monoclinic La$_5$Zn in C2/m | r²SCAN | V$_{zz}$(Zn) -1.09 ×10²¹ V/m² | Zn-site field-gradient asymmetry parameter 0.07 | magnitude of C$_Q$(Zn) 3.22 MHz | highest Zn NQR frequency 0.964 MHz
HfTiCo2Ir2Zn2 in P-4m2 | r²SCAN | V$_{zz}$(Ir) -1.23 ×10²¹ V/m² | Ir-site field-gradient asymmetry parameter 0.47 | magnitude of C$_Q$(Ir) 24.3 MHz | highest Ir NQR frequency 12.6 MHz
hexagonal Na$_4$Pt$_3$ in P6/mmm | r²SCAN | V$_{zz}$(Pt) -18.2 ×10²¹ V/m² | Pt-site field-gradient asymmetry parameter 0.15
hexagonal Al$_3$IrPd$_2$Sc$_3$ in P$\bar{6}$2m | r²SCAN | V$_{zz}$(Ir) -21.7 ×10²¹ V/m² | Ir-site field-gradient asymmetry parameter 0.00
monoclinic GeIrS$_4$ in C2/m | r²SCAN+rVV10 | V$_{zz}$(Ir) -11.1 ×10²¹ V/m² | Ir-site field-gradient asymmetry parameter 0.67
rhombohedral Au$_3$CuTe$_2$ in R$\bar{3}$m | r²SCAN+rVV10 | V$_{zz}$(Au) -42.6 ×10²¹ V/m² | Au-site field-gradient asymmetry parameter 0.25
hexagonal Ge$_2$In$_6$Pt in P$\bar{6}$2m | r²SCAN | V$_{zz}$(Pt) 6.27 ×10²¹ V/m² | Pt-site field-gradient asymmetry parameter 0.00
tetragonal AuGa$_4$La$_2$Pd$_3$ in P$\bar{4}$m2 | r²SCAN | V$_{zz}$(Au) 5.16 ×10²¹ V/m² | Au-site field-gradient asymmetry parameter 0.00
tetragonal Au$_2$SbY$_5$ in I4/mcm | r²SCAN | V$_{zz}$(Au) -17.5 ×10²¹ V/m² | Au-site field-gradient asymmetry parameter 0.66 | magnitude of C$_Q$(Au) 232 MHz | highest Au NQR frequency 124 MHz
orthorhombic CaLaPdPt in Amm2 | r²SCAN | V$_{zz}$(Pt) -17.7 ×10²¹ V/m² | Pt-site field-gradient asymmetry parameter 0.44
ZrAuZn2 in Cmcm | r²SCAN | V$_{zz}$(Au) 11.2 ×10²¹ V/m² | Au-site field-gradient asymmetry parameter 0.59
rhombohedral AsIr$_3$La$_8$Te$_4$ in R$\bar{3}$m | r²SCAN+rVV10 | V$_{zz}$(Ir) -12.2 ×10²¹ V/m² | Ir-site field-gradient asymmetry parameter 0.42 | magnitude of C$_Q$(Ir) 240 MHz | highest Ir NQR frequency 123 MHz
tetragonal Os$_2$Si$_2$Tb in I4/mmm | r²SCAN | V$_{zz}$(Os) 17.9 ×10²¹ V/m² | Os-site field-gradient asymmetry parameter 0.00 | magnitude of C$_Q$(Os) 373 MHz | highest Os NQR frequency 187 MHz
tetragonal CdGePt$_5$ in P4/mmm | r²SCAN | V$_{zz}$(Ge) 0.46 ×10²¹ V/m² | magnitude of C$_Q$(Ge) 2.16 MHz | highest Ge NQR frequency 0.360 MHz
tetragonal AuCu$_2$Ga in P4/mmm | r²SCAN | V$_{zz}$(Au) -8.86 ×10²¹ V/m² | Au-site field-gradient asymmetry parameter 0.00
monoclinic Mo$_2$PtRh$_2$ in C2/c | r²SCAN | V$_{zz}$(Pt) 5.10 ×10²¹ V/m² | Pt-site field-gradient asymmetry parameter 0.80
LiPt2CdGa2 in P-3m1 | r²SCAN | V$_{zz}$(Pt) 12.3 ×10²¹ V/m² | Pt-site field-gradient asymmetry parameter 0.00
trigonal CaCrIrO$_6$ in P$\bar{3}$1c | r²SCAN | V$_{zz}$(Ir) 8.36 ×10²¹ V/m² | Ir-site field-gradient asymmetry parameter 0.85 | magnitude of C$_Q$(Ir) 165 MHz | highest Ir NQR frequency 91.8 MHz
monoclinic Al$_2$GaY$_8$ in C2/m | r²SCAN | V$_{zz}$(Ga) 1.83 ×10²¹ V/m² | Ga-site field-gradient asymmetry parameter 0.56 | magnitude of C$_Q$(Ga) 7.56 MHz | highest Ga NQR frequency 3.97 MHz
Sr4IrO6 in R-3c | r²SCAN | V$_{zz}$(Ir) -28.5 ×10²¹ V/m² | Ir-site field-gradient asymmetry parameter 0.61 | magnitude of C$_Q$(Ir) 563 MHz | highest Ir NQR frequency 298 MHz
Sc2Rh4Pt2B in I4/mmm | r²SCAN | V$_{zz}$(Pt) -10.7 ×10²¹ V/m² | Pt-site field-gradient asymmetry parameter 0.00 | V$_{zz}$(B) 0.17 ×10²¹ V/m²
orthorhombic Pd$_6$Pt$_2$V in Fmmm | r²SCAN | V$_{zz}$(Pt) -9.44 ×10²¹ V/m² | Pt-site field-gradient asymmetry parameter 0.23
orthorhombic AgAuBaTe$_2$ in Cmme | r²SCAN+rVV10 | V$_{zz}$(Au) -35.8 ×10²¹ V/m² | Au-site field-gradient asymmetry parameter 0.51 | magnitude of C$_Q$(Au) 473 MHz | highest Au NQR frequency 247 MHz
tetragonal CrIr$_2$Ti$_3$ in P4/mmm | r²SCAN | V$_{zz}$(Ir) -12.9 ×10²¹ V/m² | Ir-site field-gradient asymmetry parameter 0.00